DFT results

compound; system; functional; Hf-I distance (reacting bond in the first reactant) [Å]; Hf-I Mayer bond order (reacting bond in the first reactant); Hirshfeld charge on the Hf in the first reactant [e]; H-Si distance (reacting bond in the second reactant) [Å]; H-Si Mayer bond order (reacting bond in the second reactant)
the gas-phase reaction HfI4 + SiH(OSiH3)3 → Hf(Si(OSiH3)3)I3 + HI; "second reactant: a molecular model of a hydride; surface modeled: silica"; ωB97X-D3(BJ); 2.64; 1.26; 0.39; 1.47; 0.97